First-principles data

D022 NbAl3 [I4/mmm], Au substituting for Nb, 1 in 9 / HSE03 / density of states N(E) averaged over approximately EF ± 0.4 eV: 0.169 states/eV per atom
Ti2ZnN MAX phase / HSEsol / density of states N(E) averaged over approximately EF ± 0.4 eV: 0.341 states/eV per atom